| Compound | Theory | Result |
|---|---|---|
| HfC(100)/Fe$_{4}$N(100) interface | r2SCAN+rVV10 | work of separation 3.81 J m⁻²; closest atomic contact across the interface 2.01 Å; ΔΦ (HfC relative to Fe$_{4}$N) 0.07 eV |
| Cr$_{2}$AlC(0001)/LiB$_{3}$O$_{5}$(100) interface | r2SCAN+rVV10 | closest atomic contact across the interface 1.97 Å; interfacial dipole 1.45 eV |